DFT results

| Compound | Case | Theory | Remark | Result |
|---|---|---|---|---|
| clean Ru(0001) surface | reaction [C2H3O2]* + AlMe2(OiPr) → Me* + [C2H3O2]AlMe(OiPr)* (AlMe2(OiPr) = isopropoxodimethylaluminium) at a full inhibitor layer of acetic acid (bound by AcOH → C2H3O2* + ½ H2; 7.6 per nm²), 1.57 nm² cell | r2SCAN+rVV10 | - | d(Al–O) of the reacting pair at the TS 2.59 Å; d(Al–C) of the reacting pair at the TS 2.40 Å; d(C–Ru) of the reacting pair at the TS 3.33 Å; d(O–Ru) of the reacting pair at the TS 2.44 Å |
| amorphous Al₂O₃ surface bearing 7.2 OH groups per nm² | reaction [C2H3O2]* + AlMe2(OiPr) → Me* + [C2H3O2]AlMe(OiPr)* (AlMe2(OiPr) = isopropoxodimethylaluminium) at a full inhibitor layer of acetic acid (bound by AcOH + OH* → C2H3O2* + H2O; 5.4 per nm²), less one molecule per cell,, 1.11 nm² cell | r2SCAN+rVV10 | an unconfirmed saddle; one patch of a glass that a learned potential made; the reference layer relaxed to a lower form; the slab has a lower form | shorter reacting Al-O distance at the transition state 1.84 Å; longer reacting Al-O distance at the transition state 1.99 Å; shorter reacting C-Al distance at the transition state 2.16 Å; longer reacting C-Al distance at the transition state 2.28 Å |